DFT results

HSE06 gives a C dangling bond (backed by three C, a C on a Si site of the top layer) with added O near the interface of SiO2 on the polar faces of 4H-SiC (model 4) (1.1 Å into the 4H-SiC from interface 1, the Si face, (0001), of 4H-SiC against SiO2) (remark: one site in one model; the site was built around H, so may be tight; a lower structure may be missing; the passivant also bonds to other atoms; the defect moves or rebonds away from this site; not checked against measurements) an oxygen binding energy (positive when bound, relative to the free atom) for a charge-conserving reaction at q = +1 of 3.99 eV and an O binding energy E_B w.r.t. the free atom in the p-type limit (E_F at the VBM of 4H-SiC, positive means bound) of 3.99 eV.

ωB97X-D3(BJ) gives the abstraction reaction Al(CH3)2Cl + F → Al(CH2)(CH3)Cl + HF in the gas phase a ΔS‡(298 K, 1 bar) relative to separated reactants on the doublet surface of -128.7 J/(mol K) and a zero-point energy of the doublet transition state relative to the separated reactants of -5.9 kJ/mol.

BEEF-vdW on rev-vdW-DF2 geometries predicts that an ordered monolayer of the sulfonic acid C10H5F17O3S (R-SO3H → RSO3* + H*, R = 1H,1H,2H,2H-perfluorodecyl, H* on a surface anion) on clean (001) surface of monoclinic ZrO2 (3.73 molecules per nm², 1 per cell) (remark: not checked against measurements; the surface may rebuild to a lower form) has an average reaction energy per adsorbate (uncoated surface and gas as reference, negative = favourable) of -2.97 eV.

r²SCAN+rVV10 on r²SCAN geometries gives an extra Rh atom in amorphous TiO2 (Fermi level at mid-gap) (remark: not checked against measurements; a learned potential made the glass) a minimum-energy charge state q of 3 e.

HISS predicts that an N dangling bond (backed by two Si) with S in place of the N near the interface of nitrided SiO2 on Si(110) (0.2 Å into the Si from interface 2) (remark: one site in one model; the defect moves or rebonds away from this site; not checked against measurements) has a passivation reaction energy (negative if exothermic) exchanging atoms with orthorhombic S8 and N2 molecules (Fermi level at mid-gap of Si) of 0.08 eV.

PBEsol predicts that the band of the antisymmetric Si-C stretch of CH3 bonded to Si (mixed with the rock of CH3 bonded to Si; one mode per cell) at the reacting site after the step SiMe3(NMe2) → SiMe3* + NMe2* on bare p(2x2) Ge(100) slab with buckled Ge–Ge dimers (1.3 nm² cell) (remark: not checked against measurements; the product may have lower forms; rough, from few k-points) has an IR intensity per cell summed over both in-plane directions of 16 km/mol.

LAK ΔSCF on r²SCAN geometries predicts that an O atom (bonded to 2 Ti at 1.94 to 2.07 Å and 1 Zr at 2.01 Å; 2.7 Å from the defect's centre; 1.7 Å into the monoclinic ZrO2(010) from the electrode's outer plane) at F on O's site (2.0 Å into the monoclinic ZrO2(010) from the electrode's outer plane) in a stack of O-enriched TiN(001)/monoclinic ZrO2(010)/TiN(001) heterostructure (O excess of 5.5 nm⁻²) (remark: atoms' shifts narrowly missed their lab check; one small model of the interface; the oxide's binding energies are probably too high) has an O 1s XPS peak position in binding energy (E_F = 0, calibrated to one measured peak) of 529.80 eV.

HSE06 gives Pt on Si's site next to Sn on Si's site in diamond cubic Si (space group Fd-3m) (charge -1, spin 1/2, about C1 symmetry, nucleus: Si with 1 Pt at 2.31 Å and 3 Si at 2.32 to 2.38 Å, 2.31 Å from the atom with the most spin) (remark: sensitive to the k-mesh) a spin density integrated over the atom's Voronoi cell of 0.141 electrons, a l = 0 projected spin population in the atom's PAW sphere of 0.010 electrons, a p contribution to the site's PAW-sphere spin magnetisation of 0.045 electrons and a d-projected spin magnetization within the atom's PAW sphere of 0.002 electrons.

ωB97X-D3(BJ) predicts that the CrO2Cl2 + N2H4 → CrO2(NH2NH)Cl + HCl protolysis transition state in the gas phase (singlet path) has a H-Cl distance (forming bond) of 1.96 angstrom and a MBO(H···Cl) for the bond being formed of 0.26.

optB88-vdW//rev-vdW-DF2 gives SiH2I2 adsorbed on Si-terminated CoSi2(111) precovered with 1.3 iPr-amd per nm² (1.49 nm² cell, iPr-amd: N,N'-diisopropylacetamidinate) (remark: the same calculation in rev-vdW-DF2 missed its lab check on clean surfaces) a surface binding energy of the adsorbate, E_b (negative if bound) of -0.69 eV.

r2SCAN predicts that Cu-for-Ni substitution at the Σ5 (210)[001] symmetric tilt grain boundary in NiAl of CsCl type (one solute atom per 0.73 nm²) (remark: not checked against measurements; the host has moments that may be an artifact) has a Δ(2γ_int) per solute atom in the Rice-Wang model, solute at its most stable site on either fracture surface (negative = embrittling) of -0.46 eV, a W_sep(segregated) − W_sep(clean), solute at the lowest-energy site on either fracture surface of -0.10 J/m^2 and an energy to transfer the solute from a substitutional site in bulk NiAl to its most stable site on either fracture surface of -0.77 eV.

PBEsol predicts that ZnS (space group F-43m) (in tension along [100], other stresses relaxed) (remark: not checked against measurements; in r2SCAN an instability sets in before the peak) has a critical engineering strain ε_c at peak tensile stress of 47.5 %.